Formula & Case & Theory & Remark & Result \\
\hline
CH2C(O)O* dissociation into CH2* and CO2* on Ru(0001) & - & harmonic transition-state theory on RPBE//rev-vdW-DF2 & - & log10 of the rate constant of the forward reaction in s⁻¹ at 200 °C 3.9; log10 of the rate constant of the forward reaction in s⁻¹ at 300 °C 5.7; log10 of the rate constant of the forward reaction in s⁻¹ at 400 °C 7.0; 300 °C reverse rate constant per site at unit coverages, log10(k/s⁻¹) 6.7 \\
dissociation of adsorbed AlHF into adsorbed AlF and H on Ir(111) & - & harmonic transition-state theory on rev-vdW-DF2 & this method missed its lab check on barriers; a bond is so stretched that an adsorbate may be little more than its pieces; no saddle was found on the path & log10 of the rate constant of the forward reaction in s⁻¹ at 200 °C 12.0; log10 of the rate constant of the forward reaction in s⁻¹ at 300 °C 12.3; log10 of the rate constant of the forward reaction in s⁻¹ at 400 °C 12.6 \\
reaction CHCHCHCH(CH)O* + O* → CHCHCHCH(C)O* + OH* on the Mo(111) surface & - & harmonic transition-state theory on r2SCAN+rVV10//rev-vdW-DF2 & the same calculation in rev-vdW-DF2 missed its lab check on barriers & log₁₀(k1/s⁻¹), forward step, per site with θ = 1 for each adsorbed reactant, T = 200 °C 2.3; log₁₀(k1/s⁻¹), forward step, per site with θ = 1 for each adsorbed reactant, T = 300 °C 4.2; log₁₀(k1/s⁻¹), forward step, per site with θ = 1 for each adsorbed reactant, T = 400 °C 5.6; 300 °C reverse rate constant per site at unit coverages, log10(k/s⁻¹) 3.5 \\
reaction Rh(MeCp)(chd)* + O* → Rh(cyclo[C(CH2)CHCHCHCH])(chd)* + OH* on Rh(111) & chd: 1,3-cyclohexadiene & harmonic transition-state theory on RPBE//rev-vdW-DF2 & - & log₁₀(k1/s⁻¹), forward step, per site with θ = 1 for each adsorbed reactant, T = 200 °C 0.3; log₁₀(k1/s⁻¹), forward step, per site with θ = 1 for each adsorbed reactant, T = 300 °C 2.4; log₁₀(k1/s⁻¹), forward step, per site with θ = 1 for each adsorbed reactant, T = 400 °C 4.0; 300 °C reverse rate constant per site at unit coverages, log10(k/s⁻¹) -2.8 \\